calcium lithium oxide CaLiO$_{2}$ [P4/mmm] | SevenNet-0 (machine-learned potential) | frequency of the highest optical mode at Γ in the computed cell 617.1 cm-1
cubic perovskite KNiF3 [Pm-3m], -3% biaxial strain in the (001) plane | r2SCAN | frequency of the highest optical mode at Γ in the computed cell 591.3 cm-1 | largest single-site spin moment (m$_{max}$) 1.658 Bohr magnetons | E$_{strained}$ − E$_{unstrained}$ 15.46 meV/atom | mean biaxial stress (tension positive) -6.919 GPa; vs experiment: unstrained KNiF3 (perovskite, Pm-3m): ordered moment = 2.2 μB (for Ni)